First-principles data

Task: estimate the r2SCAN result for Ta6In3C4 (P-6m2).
Answer: ρ 12.75 g/cm^3, formation energy ΔEcp relative to the most competing phases 29 meV atom⁻¹, atomisation energy per atom 7.09 eV per atom and N(EF) 0.32 per eV per atom

Task: estimate the r2SCAN result for Zr15Ni16Sn14Sb2 (I-42m).
Answer: ρ 7.68 g/cm^3, formation energy ΔEcp relative to the most competing phases 49 meV atom⁻¹, atomisation energy per atom 5.17 eV per atom and N(EF) 0.41 per eV per atom

In the lab, Bi2Te3 (R-3m) shows a cohesive energy of 2.34 eV per atom (heats of formation). In the lab, Bi2Te3 (rhombohedral, R-3m) shows a density of 7.7 g/cm³ (293 K).
Q: What does r2SCAN+rVV10 give for Bi2Te3 (C2/m)?
A: The ρ is 7.67 g/cm^3, the formation energy ΔEcp relative to the most competing phases is 66 meV atom⁻¹ and the atomisation energy per atom is 2.72 eV per atom.

Q: What does r2SCAN give for HfZr2Si2 (P4/mbm)?
A: The ρ is 7.50 g/cm^3, the formation energy ΔEcp relative to the most competing phases is -9 meV atom⁻¹, the atomisation energy per atom is 6.33 eV per atom and the N(EF) is 0.72 per eV per atom.

Task: estimate the r2SCAN+rVV10 result for HgCdAs4 (F222).
Answer: ρ 6.76 g/cm^3, formation energy ΔEcp relative to the most competing phases 24 meV atom⁻¹ and atomisation energy per atom 2.43 eV per atom

Q: What does r2SCAN give for ordered CdIn1.25Ga0.75S4 (R-3m)?
A: The ρ is 4.68 g/cm^3 and the atomisation energy per atom is 3.34 eV per atom.

Task: estimate the r2SCAN result for Ti2PSe2 (R-3m).
Answer: ρ 4.77 g/cm^3, formation energy ΔEcp relative to the most competing phases 15 meV atom⁻¹, atomisation energy per atom 4.85 eV per atom and N(EF) 0.40 per eV per atom

As measured, NiBe (Pm-3m) has a density of 6.25 g/cm³ (B2).
Q: What does r2SCAN give for NiBe (Pm-3m)?
A: The ρ is 6.49 g/cm^3, the formation energy ΔEcp relative to the most competing phases is -81 meV atom⁻¹, the atomisation energy per atom is 4.68 eV per atom and the N(EF) is 0.53 per eV per atom.

Q: What does r2SCAN give for Mg3Sc10N12 (R3)?
A: The ρ is 3.89 g/cm^3, the formation energy ΔEcp relative to the most competing phases is 92 meV atom⁻¹ and the atomisation energy per atom is 5.95 eV per atom.

Q: What does r2SCAN give for KSc(C2O4)2·4H2O (I4_1/a)?
A: The ρ is 2.07 g/cm^3, the formation energy ΔEcp relative to the most competing phases is 44 meV atom⁻¹ and the atomisation energy per atom is 4.86 eV per atom.

Q: What does r2SCAN+rVV10 give for Ga4Ge9P10Te3 (Pm-3)?
A: The ρ is 5.03 g/cm^3, the formation energy ΔEcp relative to the most competing phases is 78 meV atom⁻¹ and the atomisation energy per atom is 3.63 eV per atom.

Measurements on SrTiO3 (Pm-3m) find a density of 5110 kg/m³ (298 K).
Q: What does r2SCAN give for tetragonal SrTiO3?
A: The ρ is 5.12 g/cm^3, the formation energy ΔEcp relative to the most competing phases is -46 meV atom⁻¹ and the atomisation energy per atom is 6.44 eV per atom.

Q: What does r2SCAN give for Ce2Ni4Al3 (Cmce)?
A: The ρ is 6.91 g/cm^3, the formation energy ΔEcp relative to the most competing phases is 57 meV atom⁻¹, the atomisation energy per atom is 4.66 eV per atom and the N(EF) is 0.88 per eV per atom.

Q: What does r2SCAN+rVV10 give for Na3Ti8B18 (R-3m)?
A: The ρ is 3.70 g/cm^3, the formation energy ΔEcp relative to the most competing phases is 46 meV atom⁻¹, the atomisation energy per atom is 6.29 eV per atom and the N(EF) is 0.15 per eV per atom.

Task: estimate the r2SCAN result for YPtAl (Pnma).
Answer: ρ 8.78 g/cm^3, formation energy ΔEcp relative to the most competing phases -71 meV atom⁻¹, atomisation energy per atom 5.71 eV per atom and N(EF) 0.48 per eV per atom

Q: What does r2SCAN+rVV10 give for La4Ga6IF (R3m)?
A: The ρ is 6.25 g/cm^3, the formation energy ΔEcp relative to the most competing phases is 46 meV atom⁻¹, the atomisation energy per atom is 4.43 eV per atom and the N(EF) is 0.34 per eV per atom.

Task: estimate the r2SCAN result for BeAlF5 (Pnma).
Answer: ρ 2.89 g/cm^3, formation energy ΔEcp relative to the most competing phases 5 meV atom⁻¹ and atomisation energy per atom 5.39 eV per atom

Q: What does r2SCAN+rVV10 give for InGaI3 (P21/c)?
A: The ρ is 4.88 g/cm^3, the formation energy ΔEcp relative to the most competing phases is -22 meV atom⁻¹ and the atomisation energy per atom is 2.55 eV per atom.

Task: estimate the r2SCAN result for TaMo2Sn (P4/nmm) (spin polarization neglected).
Answer: ρ 11.58 g/cm^3, atomisation energy per atom 5.57 eV per atom and N(EF) 0.678 per eV per atom

Q: What does r2SCAN+U give for MoSi2O7 (Ima2)?
A: The ρ is 2.89 g/cm^3 and the formation energy ΔEcp relative to the most competing phases is 43 meV atom⁻¹.

Task: estimate the PBEsol result for La3SbTe3 (R3c).
Answer: ρ 7.07 g/cm^3 and formation energy ΔEcp relative to the most competing phases -35 meV atom⁻¹

Q: What does r2SCAN give for Rb2CdO2 (C2/c)?
A: The ρ is 4.88 g/cm^3, the formation energy ΔEcp relative to the most competing phases is 9 meV atom⁻¹ and the atomisation energy per atom is 2.89 eV per atom.

Q: What does r2SCAN give for NaPd2B2 (Fddd)?
A: The ρ is 5.81 g/cm^3, the formation energy ΔEcp relative to the most competing phases is 247 meV atom⁻¹, the atomisation energy per atom is 4.34 eV per atom and the N(EF) is 0.26 per eV per atom.

Q: What does r2SCAN give for BaAu (Cmcm)?
A: The ρ is 8.23 g/cm^3, the formation energy ΔEcp relative to the most competing phases is -28 meV atom⁻¹, the atomisation energy per atom is 3.50 eV per atom and the N(EF) is 0.74 per eV per atom.